Simulation summary

Calculations on the reaction Al(CH3)3(g) → Al(CH3)2* + CH3* (dissociative adsorption; Al(CH3)2 goes to the P atom and CH3 to the In atom) at two bonded surface atoms (bare In and bare P) on clean InP(110) (1.47 nm² cell) with r2SCAN+rVV10 (remark: its k-points omit Γ, so the gap may be too wide) yield an E$_{HOMO}$ − E$_{vac}$ of the slab before the reaction step of -5.61 eV and a lowest unoccupied energy level of the starting slab with respect to vacuum of -3.66 eV.
With r2SCAN+rVV10, we obtain for the etch step (*Si)3SiCl + MeOH(g) → (*Si)3Si(OCH3) + HCl(g) (MeOH replacing Cl) on Si(111), with one Cl on each top Si atom (1.15 nm² cell) (remark: its k-points omit Γ, so the gap may be too wide) an E$_{HOMO}$ − E$_{vac}$ of the slab before reaction of -6.03 eV, a pre-reaction lowest unoccupied energy level of the slab with respect to vacuum of -4.71 eV and a highest occupied energy level of the slab relative to vacuum after the reaction step and removal of any gaseous product of -5.75 eV.
Calculations on the etch step (*N)2(*NH)SiCl + H2O(g) → (*N)2(*NH)Si(OH) + HCl(g) (H2O replacing Cl) on β-Si3N4(0001) with 6.0 Cl and 6.0 NH per nm² (1.50 nm² cell) with r2SCAN+rVV10 (remark: one edge is a state of the slab's back) yield an E$_{HOMO}$ − E$_{vac}$ of the slab before reaction of -6.42 eV, a pre-reaction lowest unoccupied energy level of the slab with respect to vacuum of -1.85 eV and a highest occupied energy level of the slab relative to vacuum after the reaction step and removal of any gaseous product of -6.40 eV.
With r2SCAN+rVV10, we obtain for an inhibitor layer of butanethiol (bound by BuSH + OH* → C4H9S* + H2O) on hydroxylated hexagonal La2O3(0001), with 10.0 OH per nm² (1.20 nm² cell, 0.8 molecules per nm²) (remark: the slab has a lower form) a slab highest occupied molecular orbital (HOMO) energy, E − E$_{vac}$ of -4.62 eV and a lowest unoccupied level of the slab relative to vacuum of -0.83 eV.
Calculations on a full inhibitor layer of methanethiol (bound by MeSH + OH* → CH3S* + H2O) on a-Al$_{2}$O$_{3}$ (7.2 OH/nm²) (1.11 nm² surface unit cell, packing density 4.5 molecules/nm²) with r2SCAN+rVV10 (remark: one patch of a glass that a learned potential made; the full layer is unfavourable at 200 °C and 100 Pa; the slab has a lower form) yield a slab highest occupied molecular orbital (HOMO) energy, E − E$_{vac}$ of -5.34 eV and a lowest unoccupied level of the slab relative to vacuum of -2.37 eV.
With r2SCAN+rVV10, we obtain for the etch step (*GeH)(*Si)2Si(OH) + H2O(g) → (*Si)2Si(OH)2 + *GeH2 (H2O breaking the Si-Ge dimer bond) on Si0.5Ge0.5(100)-(2×1), with one H on each dimer atom (at the Si that starts bonded to O at 1.66, Si at 2.35, Si at 2.36 and Ge at 2.47 Å, whose 2.47 Å bond breaks, 1.22 nm² cell) (remark: its k-points omit Γ, so the gap may be too wide; one random arrangement of the alloy) an E$_{HOMO}$ − E$_{vac}$ of the slab before reaction of -4.98 eV and a pre-reaction lowest unoccupied energy level of the slab with respect to vacuum of -3.36 eV.
Calculations on initially unpassivated, dimerized diamond (100) in the symmetric (2×1) structure, after adsorbing 15.8 fluorine atoms per nm² (1.01 nm² surface cell) with r2SCAN+rVV10 (remark: r2SCAN+rVV10's magnetism here may be an artefact; this method missed its lab check on level shifts) yield an E$_{v}$ of the slab relative to E$_{vac}$ of -8.27 eV and a LUMO energy of the slab with respect to the vacuum level of -4.60 eV.
With r2SCAN+rVV10, we obtain for initially clean m-ZrO$_{2}$(-111) with an adsorbed HF density of 1.5 × 10¹⁴ cm⁻² (1.33 nm² surface cell) an E$_{v}$ of the slab relative to E$_{vac}$ of -6.62 eV and a LUMO energy of the slab with respect to the vacuum level of -2.52 eV.